The Co-C pair (Coᵢ–C_Si) in diamond cubic silicon (space group Fd3̄m) (charge 0, spin 1/2, about C2v symmetry, nucleus: Si with 4 Si at 2.35 to 2.36 Å, 4.56 Å from the atom with the most spin, mean of 4 alike) was studied in DD-PBE0 on HSE06 geometries, where its spin-up minus spin-down electron count in the atom's Voronoi cell equals 0.010 electrons.